DFT results

Task: estimate the ωB97X-D3(BJ) result for the reactant complex of the gas-phase ligand exchange In(CH3)3 + AlH(CH3)2 → InH(CH3)2 + Al(CH3)3 (singlet).
Answer: In–C separation for the bond that undergoes scission in the reaction 2.39 Å, Mayer bond index of the In-C bond that the reaction cleaves 0.44, Al–H separation for the bond that undergoes scission in the reaction 1.60 Å, Mayer bond index of the Al-H bond that the reaction cleaves 0.96, In–H distance (bond formed in the reaction) 3.53 Å and In-H Mayer bond order (bond formed by the reaction) 0.00

Task: estimate the LAK on r²SCAN geometries result for an O atom (bonded to 1 In, 1 Ga and 1 Zn at 1.90 to 2.07 Å) in amorphous multicomponent oxide with In, Ga and Zn cations in a mole ratio of 2:1:1 (defect-free, melt-quenched sample 4) (remark: such values missed their lab check; a learned potential made the glass).
Answer: ¹⁷O quadrupole coupling constant (C_Q) 5.55 MHz

Q: What does r²SCAN+rVV10 give for Cl-adsorbed Cu(111) (θ = 13.7 Cl/nm², initially adsorbate-free surface) (A = 0.66 nm² per surface cell) (remark: a rebuilt layer, which a real surface needn't reach; from a provisional projection)?
A: The avg. ICOHP(Cu–Cu) of intact backbonds before modification (lifted surface Cu bound to 4 added Cl) is -0.92 eV and the post-modification mean ICOHP of intact back-bonds to Cu, for lifted surface Cu bonded to 4 added Cl is -0.42 eV.

Q: What does HSE06 ΔSCF give for an added C atom (bonded to 1 C at 1.42 Å and 3 Si at 1.80 to 1.94 Å; 3.1 Å into the 4H-SiC from the interface at the Si face (0001) of 4H-SiC) at interstitial C (charge -1; spin moment 1 μB; 3.1 Å into the 4H-SiC from the interface at the Si face (0001) of 4H-SiC) in a stack of SiO₂/4H-SiC stack with (0001) and (000-1) interfaces (remark: atoms' shifts narrowly missed their lab check; one small model of the interface; the mean of any spin-split line)?
A: The C 1s binding energy shift with respect to the average in the interior of defect-free 4H-SiC is -1.27 eV.

Task: estimate the r²SCAN + a Boltzmann size-effect model result for 2H Cu₃Al martensite ((011) top surface, in-plane current perpendicular to [100], single crystal, fully diffuse surfaces, setting with a < b) (remark: not checked against measurements; its bulk resistivity comes from a calculation that missed its lab check).
Answer: 295 K resistivity of a 5 nm-thick film 13.9 μΩ-cm, 295 K resistivity of a 10 nm-thick film 9.61 μΩ-cm and 295 K resistivity of a 20 nm-thick film 7.30 μΩ-cm

Task: estimate the ωB97M-V//ωB97X-D3(BJ) result for the gas-phase dissociation InH2(NMe2)⁻ → InH(NMe2) + H⁻ (remark: not checked against measurements).
Answer: energy of dissociation at 0 K 2.77 eV

Q: What does HSE06 on r²SCAN geometries give for Mo_i in amorphous HfAl₂O₅ (defect charge +3, EF at mid-gap, mean over cells (lowest-energy site in each)) (remark: not checked against measurements; a learned potential made the glass; the glass settled further in some cells)?
A: The solution energy relative to a free Mo atom is -3.96 eV.

Q: What does r²SCAN+rVV10 give for monoclinic (P21/c) HfO2 with Al on 6.25% of the cation sites and F on 3.12% of the anion sites (stress-free, one quasi-random Hf30Al2O62F2 cell)?
A: The Bader charge of Al (average) is 2.60 e, the Bader charge of Hf (average) is 2.72 e, the Bader charge of O (average) is -1.37 e and the Bader charge of F (average) is -0.85 e.